Calculated properties

otherwise H-covered Si(001)-2×1 with unrebonded SB steps, reaction AsH2C(CH3)3(g) → AsHC(CH3)3* + H* (dissociative adsorption) at two neighbouring atoms of a step's edge (bare Si and bare Si), 4.73 nm² cell by r2SCAN+rVV10 (remark: not checked against measurements) → adsorption energy before reaction (negative if bound) -1.09 eV, reaction energy (from the separated reactants to the product) -2.50 eV
α-cristobalite SiO2(101) with 4.9 single silanols per nm², reaction La-O-H* + Hf(NMe2)4 → La-O-Hf(NMe2)3* + HNMe2 (next cycle's ligand exchange; following O-H* + LaCp3 → O-La(C5H5)2* + CpH and then O-La(C5H5)2* + H2O → O-La(C5H5)(OH)* + CpH and then O-La(C5H5)(OH)* + H2O → O-La(OH)2* + CpH; the grafted La is bonded to two O and two OH of the surface), 1.63 nm² cell by RPBE//r2SCAN+rVV10 (remark: not checked against measurements; other bonds change too) → adsorption energy before reaction (negative if bound) -0.35 eV
β-Si3N4(0001) surface with 6.0 NH2 and 6.0 NH groups per nm², etch step (*N)2SiF2 + H(g) → (*N)SiHF2 + *N• (H• breaking the Si-N back bond, from the Si side; once the site has reacted with 1 HF; the site also has a dative bond to *NH2), 1.50 nm^2 surface supercell by rev-vdW-DF2//r2SCAN+rVV10 (remark: not checked against measurements) → adsorption energy before reaction (negative if bound) -0.24 eV, reaction energy (from the separated reactants to the product) 0.01 eV
clean, fully strained Si0.5Ge0.5(001)-2×1, lattice-matched in plane to Si (strain −2.0%), reaction SiH4(g) → SiH3* + H* (dissociative adsorption) at the two atoms of one dimer (bare Si and bare Si), periodic surface cell, 2.36 nm² by rev-vdW-DF2//r2SCAN+rVV10 (remark: not checked against measurements; one random arrangement of the alloy) → adsorption energy before reaction (negative if bound) -0.43 eV, reaction energy (from the separated reactants to the product) -1.90 eV